Simulation summary

compound	space group	case	method	proportion of heat-carrying phonon scattering due to four-phonon interactions in an r2SCAN BTE calculation at 300 K [%]	Λ<sub>50</sub> at 300 K (phonon BTE, r2SCAN) [nm]
trigonal V<sub>3</sub>Mn<sub>2</sub>Fe	P-3m1	temperature: 300	r2SCAN	17.3	78.1
monoclinic Pd<sub>6</sub>B	C2/c	temperature: 300	r2SCAN	8.6	9.3